r2SCAN+rVV10 run on a free-standing (111) film of 5 cation layers cut from cubic P-43m HfO2, at -4.5% biaxial strain, bare, held to its symmetry (remark: the same calculation in HSE06 missed its lab check; keeps its phase only while its symmetry is held; the k-mesh can miss a band edge) finished: ionisation energy from the bulk band edge (polarisation's positive face) = 7.91 eV, depth of the bulk valence band maximum below the vacuum level of the negative polar face = 7.54 eV